Computed values

Crystal  Space group  Case  Theory  Result  experiment
MnFe2  Fmmm  +0.8% biaxial strain in the (010) plane  PBE  density of states within about 0.2 eV of the Fermi level 1.162 states/eV per atom; mean Fermi velocity 3.014 10⁵ m/s; spin polarisation near the Fermi level 48.34 %; largest spin moment on one atom 2.173 μB; energy relative to the unstrained cell 1.663 meV/atom; mean in-plane stress, positive in tension 2.880 GPa  -
ordered Ga0.75Al0.25P  Cm, no. 8  -  r2SCAN  hole mass (harmonic mean over directions) 0.258 m_e  -
TiSnSi2O8  P-4m2  -  LDA  mean electron effective mass 1.01 electron masses  -
Sb  Pm-3m  -  PET-MAD-S 1.6 (machine-learned potential)  bulk modulus 53 GPa  Sb (trigonal, R-3m): bulk modulus = 42 GPa
YTiSi  P4/nmm, no. 129  -  PBE  lowest optical phonon at the zone centre (negative if imaginary) 127.0 cm⁻¹  -
ordered AlP0.5Sb0.5  R3m, no. 160  at p = 1 GPa  HSEsol  calculated smallest direct gap 1.076 eV  -
Zn4SnSiO8  I-4, no. 82  -  HSE06@PBE  calculated band gap 3.6 eV  -
TaTi2Al6  C222, no. 21  -  AM05  volume 16 Å³ per atom  -
EuMn6Fe6B6  R-3m, no. 166  -  PBE+U  volume 11 Å³ per atom  -
HfSeTe  P3m1, no. 156  -  PBE+D3(BJ)  formation energy -1.1 eV per atom  -
cubic CaTiO3  -  -  SCAN  calculated band gap 2.3 eV  CaTiO3 (Pnma): band gap = 3.49 eV
Ge3Si2C  P3m1  -  GFN1-xTB (tight binding)  density of states within about 0.2 eV of the Fermi level 0.096 states/eV per atom; shear modulus (Hill average) 25.81 GPa; Young's modulus (Hill average) 70.72 GPa; elastic constant C11 115.9 GPa; elastic constant C12 89.14 GPa; elastic constant C13 57.10 GPa  -